Calculated properties

compound  space group  functional  remark  hole eff. mass (directional harmonic avg.) [mₑ]
AgInCl4  C2/m  DFT-LDA  doubtful  1.907